With HSE06-D3(BJ)//r2SCAN+rVV10, we obtain for the reaction O-H* + O-SiH2(NEt2)* → (O)2SiH2* + HNEt2 (later ligand exchange; following O-H* + SiH2(NEt2)2 → O-SiH2(NEt2)* + HNEt2; the grafted Si is bonded to one O of the surface) on Si(100)-(2×1), with one OH and one H on each dimer, and every OH on the same side of the row (1.18 nm² cell) (remark: its k-points omit Γ, so the gap may be too wide; may be largely strain) a calculated HOMO–LUMO gap of the thin slab after reaction (including surface states, any gaseous by-product removed) of 2.00 eV, a vacuum-aligned highest occupied eigenvalue of the slab in the final state without any gas-phase product of -5.43 eV and a lowest unoccupied energy level of the product slab with respect to vacuum, without any gaseous by-product of -3.44 eV.